Simulation summary

amorphous SiO2 with 4.1 OH per nm², etch step (*O)3Si(OH) + HF(g) + NH3(g) → (*O)2SiF(OH) + *OH + NH3(g) (HF breaking the Si-O back bond, with NH3 as the proton's relay), at a site where one Si atom starts bonded to O at 1.60, O at 1.63, O at 1.64, O at 1.64 Å, 1.45 nm² cell / transition-state theory on ωB97M-V//r2SCAN+rVV10 (remark: r2SCAN+rVV10 missed its lab check on barriers; a higher saddle may lie on the way; one patch of a glass that a learned potential made; one site of one small amorphous model; the products lie above the transition state; the saddle covers only a later part of the step; the surface is metastable, as it has a lower form) / log10 of the rate coefficient in s⁻¹ for crossing the activation barrier from the adsorbed state, 25 °C 0.0 / log10 of the rate coefficient in s⁻¹ for crossing the activation barrier from the adsorbed state, 250 °C 5.4 / log10 of the rate coefficient in s⁻¹ for crossing the activation barrier from the adsorbed state, 600 °C 8.4
the reaction Al(N(CH3)2)* → Al* + N(CH3)2* on Al-terminated γ-TiAl(110) / harmonic transition-state theory on rev-vdW-DF2 (remark: this method missed its lab check on barriers) / log10(kf/s⁻¹) at 200 °C 3.6 / log10(kf/s⁻¹) at 300 °C 5.4 / log10(kf/s⁻¹) at 400 °C 6.7 / log10 of the reverse rate coefficient in s⁻¹ per surface site at 300 °C, for unit coverages of the reacting species 8.9
individual Ru adatom on Co(0001) at +1.5% (tensile) in-plane biaxial strain / RPBE / minimum adatom–Co distance in the ground-state adsorption geometry 2.36 angstrom / adsorption height at the most stable site, measured from the clean surface's topmost atom 1.81 angstrom / net atomic charge from Bader analysis at the most stable site -0.13 e / adatom spin moment magnitude (Hirshfeld) at the preferred adsorption site 2.06 μ_B / E(hcp) − E(fcc) -0.080 eV
OH/NH-covered β-Si3N4(0001), with 6.0 OH nm⁻² and 6.0 NH nm⁻², bis(dimethylamino)dimethylsilane adsorbed, 10 Pa gas pressure, 1.50 nm² cell / transition-state theory on r2SCAN+rVV10 (remark: not checked against measurements; the slab has a lower form) / base-10 logarithm of the equilibrium fractional coverage of the intact adsorbate at 250 °C, without reactions -5.2
gas-phase dissociative electron attachment e⁻ + HfCl3(acac) → HfCl3⁻ + acac, acac: acetylacetonato / ωB97M-V//ωB97X-D3(BJ) (remark: not checked against measurements) / thermodynamic threshold energy at 0 K 4.25 eV
amorphous phase of In-Ga-Zn-O with 5:1:6 cation stoichiometry, Ga atom (neighbours O at 1.81, 1.82 and 1.84 Å; H at 1.65 Å; nearest metal In at 3.10 Å; 1.65 Å from the defect) at an O vacancy holding one H (charge +1; as H on metal; the missing O was bonded to 1 In, 1 Ga and 1 Zn; nearest metals Ga at 1.8 Å, In at 2.0 Å, Zn at 2.8 Å, In at 3.4 Å and Zn at 3.7 Å) / LAK ΔSCF on r2SCAN geometries (remark: not checked against measurements; a learned potential made the glass; without the cell's charged background, about 0.2 eV higher per unit of positive charge) / Ga 2p BE shift vs. mean Ga BE of the defect-free film 0.44 eV
Zr3Al (Pm-3m, #221) / PBEsol (remark: not checked against measurements) / ρ₀λ product (constant mean free path approximation) 14.4 ×10⁻¹⁶ Ω m²
InGaZnO4 (P2/m, #10), Va_{Ga}-H_{i} associate, ordered cation arrangement, net magnetization 1 μB (q = +1), 0 μB (q = 0) / HSE06 (remark: one charge is never the lowest (negative U); such energies were too low in their lab check) / classical (Franck-Condon) emission energy for radiative electron capture at charge +1 0.07 eV / vertical photoionization energy for electron emission from charge state 0 2.80 eV / vertical emission energy for radiative capture of a hole by the defect in charge state 0 0.22 eV / vertical optical transition energy for hole ionization at q = +1 2.95 eV